At the r2SCAN level, TiV4Cr in F-43m (lattice fixed to that of TiV4W) (remark: doubtful) shows a magnetic moment per atom of 0.1 μB/atom. According to AM05, Fe2CoNiGe8 in Immm (ε_biax = +1.6% in the (010) plane) has a magnetic moment per atom of 0.1 μB/atom. At the SCAN0 level, RbCrSe2 in C2/c shows a magnetic moment per atom of 0.0 μB/atom. According to MGGAC, AgMnF3 in Pm-3m has a magnetic moment per atom of 1.0 μB/atom. At the r2SCAN level, Mn3GaVSe8 in R3m (+1% biaxial strain in the (0001) plane, other dimensions held) (remark: doubtful) shows a magnetic moment per atom of 0.5 μB/atom. According to HSE06, Ba2MnTeO6 in P4/mmm (P4/mmm ordering, 33% unlike pairs) has a magnetic moment per atom of 0.4 μB/atom. According to PBEsol, CrAg3Te4 in P-43m has a magnetic moment per atom of 0.1 μB/atom. According to LDA, FePtAuCu in I-4m2 has a magnetic moment per atom of 0.9 μB/atom. According to r2SCAN+rVV10, FeBr4 in I-42m has a magnetic moment per atom of 0.8 μB/atom. At the r2SCAN level, CrHfF6 in R-3 shows a magnetic moment per atom of 0.5 μB/atom. According to LDA, LiMnAsO in Pmma has a magnetic moment per atom of 0.0 μB/atom. At the PBEsol level, HfFeBC in P4/nmm (remark: not the ground state) shows a magnetic moment per atom of 0.3 μB/atom. At the PBEsol level, Y4Rh2Co2BC in I4/mmm (-1.5% [001] uniaxial strain, lateral dimensions fixed) shows a magnetic moment per atom of 0.0 μB/atom. According to vdW-DF-cx, MoGeO4 in P-421m has a magnetic moment per atom of 0.2 μB/atom. At the rev-vdW-DF2 level, Sn3VS2Se6 in P3m1 shows a magnetic moment per atom of 0.1 μB/atom. According to HSE06, VO2 in P21/c has a magnetic moment per atom of 0.3 μB/atom. At the r2SCAN level, Gd2CN2O2 in P-3m1 (ε_biax = +1.5% in the (0001) plane) shows a magnetic moment per atom of 2.0 μB/atom. At the r2SCAN level, CoPt2Pd2 in I4/mmm shows a magnetic moment per atom of 0.7 μB/atom. At the r2SCAN level, Co6N in P-31m (FM state) shows a magnetic moment per atom of 1.6 μB/atom. According to HSE06, NpOSe in P4/nmm (+2.4% [100] uniaxial strain, lateral dimensions fixed) (remark: doubtful: the cells may be in different spin or electronic states, so their differences needn't come from the stated change) has a magnetic moment per atom of 1.0 μB/atom. According to r2SCAN, Mn3N2 in I4/mmm (ε_biax = +2% in the (001) plane) (remark: not the ground state) has a magnetic moment per atom of 1.8 μB/atom. According to PBEsol, Fe3CoPt4Ni4 in Pmm2 (sheared by +1.8% between the [001] and [100] axes) has a magnetic moment per atom of 1.2 μB/atom. At the BEEF-vdW level, O in P41212 shows a magnetic moment per atom of 1.0 μB/atom. At the PBEsol level, Co2V2O7 in C2/c shows a magnetic moment per atom of 0.5 μB/atom.